Computed values

A free-standing 2D crystal of CrIBr2 was studied in r2SCAN meta-GGA, where its ionization potential equals 6.48 eV.

Within r2SCAN meta-GGA, a (010)-oriented film of In2Mg (film thickness ca. 9 Å, Miller indices {001} referred to the underlying tetragonal lattice) is found to have an electronic density of states near the Fermi level (within about 0.2 eV) of 0.479 states/eV per atom.

CrMoW2C4 in Pmm2 was studied in WC, where its electronic density of states near the Fermi level (within about 0.4 eV) equals 0.245 states/eV per atom.

Within DFT-LDA, a free-standing 2D crystal of ZrNCl in R-3m (2L) is found to have an electron affinity of 5.02 eV.

Within DFT (PBE), substitutional Al on the Si site (site 1 of 2) in ordered Ge0.75Si0.25 in P3m1 (substitution level 1/8) is found to have a ΔE_sub of 0.22 eV.

Within PBE+rVV10L, ordered Sn0.25Ge0.75Te0.25Se0.75 in Pm is found to have a calculated bandgap of 0.58 eV.

AuLa in Pm-3m was studied in DFT (PBE), where its electronic density of states near the Fermi level (within about 0.2 eV) equals 0.928 states/eV per atom and its Fermi velocity averaged over the Fermi surface equals 5.695 10⁵ m/s.

a (010)-oriented orthorhombic PbF2 surface (3.9 Å thin film) was studied in DFT (PBEsol), where its electron affinity equals 2.29 eV.